Simulation summary

compound, space group, theory, volume per atom [Å³/atom]
VWTi2C4, "R-3m, No. 166", OFR2, 9.8